8-formula-unit CaTiO3 perovskite supercell with 6 Sn substituted for Ti, one quasirandom arrangement, vanishing stress tensor, sp. gr. P21, pseudocubic directions labeled so that a ≤ b ≤ c by PBEsol on r²SCAN+rVV10 geometries (remark: not checked against measurements) -> mean Z*_aa(Ca) 2.38 e, site-averaged b-axis Born effective charge of calcium 2.49 e, mean Z*_cc(Ca) 2.44 e, mean Z*_aa(Sn) 4.18 e, site-averaged b-axis Born effective charge of tin 4.47 e, mean Z*_cc(Sn) 4.47 e
CaTiO3 with the perovskite structure, (001) film at +3% biaxial strain, space group Pmn21, pseudocubic axes a ≤ b by PBEsol on r²SCAN+rVV10 geometries (remark: not checked against measurements) -> mean Z*_aa(Ca) 2.50 e, site-averaged b-axis Born effective charge of calcium 2.50 e, mean Z*_cc(Ca) 2.40 e, mean Z*_aa(Ti) 5.76 e, site-averaged b-axis Born effective charge of titanium 5.76 e, mean Z*_cc(Ti) 6.75 e